Calculated properties

With LDA, we obtain for RbSi$_{2}$P$_{3}$ (space group No. 115) a reflectivity at 58.4 nm (TDDFT) of 7.1 %, a reflectivity at 30.4 nm (TDDFT) of 0.33 %, a TDDFT absorption depth at 58.4 nm of 20.1 nm, a TDDFT absorption depth at 30.4 nm of 89.3 nm and an optical penetration depth at 30.4 nm divided by that at 58.4 nm of 4.4.

With r2SCAN, of the electrons alone, at long wavelengths, we obtain for lutetium(III) telluride (Lu$_{2}$Te$_{3}$) (space group No. 70) an optical birefringence of 0.034 and a refractive index of 2.931.

Calculations on NiRaNaGe (space group No. 63) with r2SCAN yield an enthalpy of formation of -0.29 eV per atom.

Calculations on BiPb$_{2}$In (space group No. 166) with r2SCAN yield an average volume per atom of 30.2 Å³/atom.